DFT results

crystal & space group & system & method & remark & result \\
\hline
N_O in an MIM capacitor (orthorhombic Hf0.5Zr0.5O2 insulator, TiN(111) electrodes) & - & 1.4 Å from the electrode's outer plane at interface 2, at a site bonded to 2 Hf + 3 Ti, 6.3×10¹³ per cm² & HSE06 & one site in one model; run without spin & number of Bader electrons that the electrode gains from the defect -0.18; Bader charge of the N atom -1.88 e \\
low-density non-crystalline InGaZnO4 (mass density 5.24 g/cm³) & - & Ga atom (neighbours O at 1.84, 1.85 and 1.94 Å; H at 1.58 Å; nearest metal Ga at 3.02 Å; 1.58 Å from the defect) at an O vacancy holding one H (charge -1; as H on metal; the missing O was bonded to 2 Ga and 1 Zn; nearest metals Ga at 1.8 Å, Zn at 2.0 Å, Ga at 2.8 Å, Zn at 3.1 Å and Zn at 3.6 Å) & HSE06 on r2SCAN geometries & such values missed their lab check; a learned potential made the glass; it may ionize in a larger cell; metals trap two of the electrons, and in HSE06 such forms are almost never as stable as charge +1; the sign means little, as η is near 1 & quadrupole coupling C_Q of ⁷¹Ga 19.2 MHz; field-gradient asymmetry η 0.97 \\
amorphous Si3N4 with 4.3 F and 4.3 NH per nm² & - & band of the N-H stretch of hydrogen-bonded NH bonded to two Si (one mode per cell), 1.2 nm² cell & PBEsol & one small patch, and a learned potential made the glass & mean length of the stretching bonds 1.026 Å \\
amorphous Ga2O3 & - & Ga atom (bonded to 4 O; 3.34 Å from the defect) at an O vacancy holding two H (charge +2; as one H on metal and a hydroxyl; the missing O was bonded to 3 Ga; nearest metals Ga at 1.8 Å, Ga at 1.9 Å, Ga at 2.4 Å, Ga at 3.1 Å and Ga at 3.5 Å) & r2SCAN & such values missed their lab check; a learned potential made the glass & quadrupole coupling C_Q of ⁷¹Ga -18.0 MHz; field-gradient asymmetry η 0.63 \\
gaseous Sn(OH)(dmap) & - & name: (1-dimethylamino-2-propoxo)(hydroxo)tin & ωB97M-V//ωB97X-D3(BJ) & the ion is at best metastable & Sn 5p share of the extra electron's orbital in the rearranged anion 90 %; O 2p share of the extra electron's orbital in the rearranged anion 7 %; root-mean-square radius of the extra electron's orbital in the rearranged anion 2.2 Å \\
diamond cubic Si & Fd-3m & Ga on Si's site next to interstitial F, charge 0, atom: Ga with 1 F at 1.99 Å and 3 Si at 2.35 to 2.36 Å, part of the defect & HSE06 ΔSCF on r2SCAN geometries & such values missed their lab check, which had only other elements; one k-point can split like atoms by about 0.3 eV & core-level Ga 2p binding-energy shift (relative to Ga on Si's site at charge -1) 1.06 eV \\
hydroxylated (-111) surface of monoclinic HfO2 with 2.3 terminal and 2.3 bridging OH groups per nm² & - & C atom (in C5H9O2; bonded to 4 C) of reacted tBuCOOH (split into C5H9O2 (on Hf) and H (on O)), coverage 0.76 per nm² & PBEsol ΔSCF on r2SCAN+rVV10 geometries & its lab check passed, but had no case like this; other products may be lower & core-level C 1s binding energy (from the vacuum level of the adsorbate-free surface, calibrated to one measured line) 290.66 eV \\
surface reaction Al(CH3CH(CH3)O)(CH3)(ads) → Al(CH3CH(CH3)O)(ads) + CH3(ads) on the Al termination of Al3Ti(110) & - & - & r2SCAN+rVV10//rev-vdW-DF2 & the same calculation in rev-vdW-DF2 missed its lab check; the top lies below the separated reactants or products & activation barrier from the adsorbed reactant 0.95 eV \\
gas-phase dissociative ionization e⁻ + MeCpH → MeCp⁺ + H + 2 e⁻ & - & parent molecule: 1-methylcyclopentadiene & CCSD(T)//ωB97X-D3(BJ) & a ground state's spin is unsure & thermochemical threshold energy at 0 K 11.53 eV \\
initially bare W(110), after adsorbing 14.2 O per nm² & - & reaction O(g) → O(surface), 0.85 nm² cell & RPBE//r2SCAN+rVV10 & r2SCAN+rVV10 missed its lab check & mean reaction energy (from zero up to this coverage) -6.43 eV \\
aqueous [Ga(C6H4NO2)(H2O)4]²⁺ ion & - & octahedral, singlet, ligand bound by 1 carboxyl O and 1 ring N; ligand, in any protonation state: picolinate & B3LYP-D4/C-PCM with no outer waters & - & highest harmonic wavenumber 3793 cm-1 \\
N2 adsorbed on Ru(0001) already carrying 5.9 NH adsorbates per square nanometre & - & 1.02 nm² cell & RPBE//rev-vdW-DF2 & the same calculation in rev-vdW-DF2 missed its lab check on clean surfaces & adsorption energy (negative if bound) -0.27 eV; change in adsorption energy from the clean surface (positive if weaker) 0.04 eV \\
molybdenum ad-atom on a single freestanding sheet of 2H-phase MoSe2 & - & - & HSE06 & the same atoms are lower as another defect; such sites, shapes and spins missed their lab check & net spin moment (charge +1) 5 μB; net spin moment (charge 0) 6 μB; net spin moment (charge -1) 1 μB; net spin moment (charge -2) 0.0 μB \\
VSi2 & P6_222 & freestanding 0.42 nm thick membrane with (0001) surface orientation, made, 2 atomic layers & RPBE on rescaled r2SCAN geometries & not checked against measurements & excess energy over the bulk crystal (0 K) 0.710 eV/atom; excess energy per nominal surface area (0 K) 1.87 J/m² \\
metathesis reaction WF6 + Al(CH3)2Cl → WClF5 + Al(CH3)2F in the gas phase & - & - & CCSD(T)//ωB97X-D3(BJ) & not checked against measurements & reaction enthalpy at 298 K 12.2 kJ/mol \\
the gas-phase ion-pair formation e⁻ + GeH3(OiPr) → GeH2(OiPr)⁺ + H⁻ + e⁻ & - & - & CCSD(T)//ωB97X-D3(BJ) & not checked against measurements & thermochemical threshold energy at 0 K 9.86 eV \\